Computed values

Pb2Sn2Te2SSe (Cm) by WC (remark: doubtful: it includes the strain energy of another functional's geometry) → energy of mixing ΔE_mix (reference states: Pb2Sn2S3Se and Pb2Sn2Te3Se, both in space group Cm) 23.72 meV atom⁻¹